compound & symmetry & system & functional & remark & result \\
\hline
CoAl3 & P-3m1 & (10-10) surface, 14.6 Å film & BLYP & - & density of states within about 0.2 eV of the Fermi energy 0.633 states/eV per atom; near-EF spin polarization -7.88 %; largest atomic spin magnetic moment 0.596 Bohr magnetons \\
HfTiAg₂ & P4mm & (110)-oriented surface, 9.4 Å slab & r²SCAN & - & average distance from each atom to its closest neighbor 2.756 angstrom; film thickness (nucleus to nucleus) 7.256 angstrom; separation of the closest pair of atoms 2.644 angstrom \\
AlNbC₂ & R3̄m & (112̄0)-oriented surface, 9.3 Å slab & WC & - & density of states within about 0.2 eV of the Fermi energy 0.291 states/eV per atom \\
Hf₆Al₂N & Fm3̄m & neutral H interstitial defect (Hᵢ), simulation box of 36 atoms & PBEsol & - & density of states within about 0.4 eV of the Fermi energy 0.711 states/eV per atom \\
Zr5Ti3N4 & Pmm2 & neutral N vacancy (site 3 of 4), 36-atom cell & r2SCAN+D3(BJ) & - & density of states within about 0.4 eV of the Fermi energy 0.567 states/eV per atom \\
gadolinium tritelluride & - & substitutional Br on the Te site (Br(Te)) (6-fold site) in a sheet, substitution level 1/24 & HISS & - & density of states within about 0.4 eV of the Fermi energy 0.166 states/eV per atom; net spin magnetic moment per cell 55.84 Bohr magnetons; largest atomic spin magnetic moment 7.088 Bohr magnetons \\
LaYAsSb & R3m & (112̄0)-oriented surface, 6.5 Å slab & AM05 & doubtful: it includes the strain energy of another functional's geometry & E_surf 1.20 J/m^2 \\
In₆Ga₂As₇Sb & Cm & substitutional Mg on the In site (Mg(In)) (site 2 of 6), substitution level 1/18 & LDA & doubtful: it includes the strain energy of another functional's geometry & energy of substitution -0.03 eV \\